At the DFT (r2SCAN) level, vacancy-ordered double perovskite Cs2SnBr6 shows a cohesive energy of 2.84 eV per atom.
In experiments on K2Te (Fm-3m), the cohesive energy is 2.52 eV per atom (heats of formation). At the r²SCAN+rVV10 level, antifluorite K2Te shows a cohesive energy of 2.65 eV per atom.